First-principles data

Task: estimate the r²SCAN result for Mg2CrRh5B2 (P4/mbm).
Answer: d ln M/d ln V 1.38 and incompressibility K 183 GPa

Q: What does r²SCAN give for In$_5$CrHf (P4/mmm)?
A: The plasma frequency is 4.23 eV, the Fermi-surface rms average of v$_F$ is 6.56 ×10⁵ m/s, the figure of merit ρ$_{0λ}$ is 20.7 ×10⁻¹⁶ Ω m², the plasma frequency along the direction where it is lowest is 2.34 eV, the maximum plasma frequency is 4.91 eV and the product of resistivity and electron mean free path along the most favourable axis is 16.3 ×10⁻¹⁶ Ω m².

Q: What does r2SCAN+rVV10 give for (NH4)2CuBr4·2H2O (P42/mnm)?
A: The valence band effective density of states N$_v$ at 300 K is 2.3e+19 per cm³, the energy separation to the next valence band of the same spin is 0.21 eV and the depth of the opposite-spin valence-band top below the VBM is 0.34 eV.

Task: estimate the r²SCAN result for RuSc$_2$LiO$_6$ (P2$_1$/c).
Answer: electron effective mass along b 2.3 m_e, electron effective mass along a direction 2° from [100] 5.8 m_e and m$_e$* at 2° from the ab-plane normal 38 m_e

Task: estimate the r²SCAN result for Zr$_2$BeSrN$_4$ (Cmcm).
Answer: calculated band gap E$_g$ 0.93 eV

Task: estimate the r2SCAN + spin-orbit coupling result for CsScP2Se2S5 (C2).
Answer: spin splitting ΔE$_{VB}$ 0.00 meV, linear-in-k valence-band spin-splitting parameter 0.05 eV Å and conduction-band spin splitting Δ$_c$ 0.00 meV

Q: What does r2SCAN+rVV10 give for Y$_2$CClF (P3m1)?
A: The m$_e$* is 0.69 m_e.

Task: estimate the r²SCAN result for Sr2InRuO6 (P21/c).
Answer: shear modulus of elasticity 70.8 GPa, Young modulus 185 GPa, Poisson's ratio 0.31, ρ 6.21 g/cc, incompressibility K 160 GPa and A^U 0.07

Q: What does r2SCAN+rVV10 shifted to the HSE06 gap give for Rb$_2$Fr$_2$OAt$_2$ (I4/mmm)?
A: The ordinary index n$_o$ at 589 nm (E ⊥ c) is 1.84 and the refractive index n in the crystallographic c direction at λ = 589 nm is 2.02.

Task: estimate the r2SCAN+rVV10 result for Ba2USe2S2 (I4/mmm).
Answer: modulus of the U atomic spin moment with SO coupling 1.66 μ_B and net spin moment with SOC 1.85 μB per formula unit

Q: What does r2SCAN+rVV10 give for ZnAu2I4 (I-42m)?
A: The formation energy is -0.20 eV atom⁻¹.

Q: What does r²SCAN give for ZrHfSbP (P-3m1)?
A: The Hf-site V$_{zz}$ is -5.85 ×10²¹ V/m², the EFG asymmetry (Hf) is 0.00, the Hf NQCC (absolute value) is 477 MHz, the highest ν$_{NQR}$(Hf) is 102 MHz, the Zr-site V$_{zz}$ is -1.57 ×10²¹ V/m² and the EFG asymmetry (Zr) is 0.00.

Q: What does r²SCAN give for Zn$_2$Mg$_2$Sc$_3$ (C2/m)?
A: The compression modulus is 61 GPa.

Q: What does r²SCAN give for Sr2CuZn3Ge4 (P-4m2)?
A: The ε$_2$^inter(0.5 eV) is 79, the ε$_2$^inter(0.75 eV) is 34, the ε$_2$^inter(1 eV) is 21, the ε$_2$^inter(1.25 eV) is 12, the ε$_2$^inter(1.5 eV) is 8.4 and the ε$_2$^inter(2 eV) is 13.

Task: estimate the r²SCAN result for Co$_9$ZrLa$_2$ (R-3m).
Answer: Zr NQCC (absolute value) 33.1 MHz and highest ν$_{NQR}$(Zr) 9.93 MHz

Task: estimate the r2SCAN+rVV10 result for Nd3Bi7 (Immm).
Answer: Nd 5d PDOS per atom integrated over occupied states 2.2, Nd 5d-band center vs. E$_F$ (occupied states) -1.79 eV, Bi 6s PDOS per atom integrated over occupied states 1.8, Bi 6s-band center vs. E$_F$ (occupied states) -10.49 eV, Bi 6p PDOS per atom integrated over occupied states 3.3 and Bi 6p-band center vs. E$_F$ (occupied states) -2.09 eV